DFT results

When a Pt substitutional on Ga in α-GaN (charge 0, spin 3/2, about C3v symmetry, nucleus: Ga with 4 N at 1.94 to 1.96 Å, 5.21 Å from the atom with the most spin) is calculated with hybrid DFT (HSE06) (remark: the isotropic part lacks core polarization), the ⁶⁹Ga isotropic hyperfine coupling is 2.45 MHz and the ⁶⁹Ga anisotropic hyperfine parameter b (A∥ = a + 2b) is 0.33 MHz.

When interstitial O next to interstitial O in β-Ga2O3 (C2/m) (charge -1, spin 1/2, about Ci symmetry, nucleus: Ga with 6 O at 1.92 to 2.08 Å, 4.4 Å from the atom with the most spin, mean of 2 alike) is calculated with r2SCAN on HSE06 geometries (remark: this charge is never the stable one; the isotropic part lacks core polarization; in a test radical the isotropic part was over 25% off the all-electron value), the ⁶⁹Ga isotropic hyperfine coupling is 8.75 MHz and the ⁶⁹Ga anisotropic hyperfine parameter b (A∥ = a + 2b) is 1.21 MHz.

We ran hybrid DFT (HSE06) on the F interstitial adjacent to a Mg substitutional on Zn in monoclinic InGaZnO4 (P2/m) (Ga and Zn ordered in rows, charge 0, spin 1/2, about C1 symmetry, nucleus: Ga with 4 O at 1.81 to 1.86 Å, 1.81 Å from the atom with the most spin) (remark: a lower, rearranged state exists; the isotropic part lacks core polarization) and found that its ⁶⁹Ga isotropic hyperfine coupling is -81.1 MHz and its ⁶⁹Ga anisotropic hyperfine parameter b (A∥ = a + 2b) is 0.48 MHz.